BLYP gives orthorhombic TeSe [Cmcm] (remark: doubtful: it includes the strain energy of another functional's geometry) a relative energy vs. P4/mmm ordering of -11.60 meV atom⁻¹.